DFT results

Sb_{Se} in ordered PbSe₀.₅Te₀.₅ (R3m, rhombohedral) (substitution level 1/7) was studied in r²SCAN (remark: doubtful), where its net spin magnetic moment per cell equals 0.499 μ_B and its largest single-site spin moment (m_max) equals 0.077 μ_B. Within r²SCAN, V_{Zn}⁰ (site 4 of 5) in CdZn₅S₆ (Cm, monoclinic) (24-site supercell) (remark: doubtful: the moment doesn't fit the electron count, so bands are partly filled on this k-mesh) is found to have a net spin magnetic moment per cell of 1.661 μ_B and a largest single-site spin moment (m_max) of 0.320 μ_B. Within PBEsol+SOC, Cu_{Ga} in zinc-blende GaN (substitution level 1/16) is found to have a net spin magnetic moment per cell of 1.994 μ_B, a largest single-site spin moment (m_max) of 0.651 μ_B and a max. abs. orbital moment on a single atom of 0.086 μ_B. V_{Cl}⁰ in CsLiTeCl₆ (P312, trigonal) (27-site supercell) was studied in LAK, where its net spin magnetic moment per cell equals 1 μ_B and its largest single-site spin moment (m_max) equals 0.407 μ_B.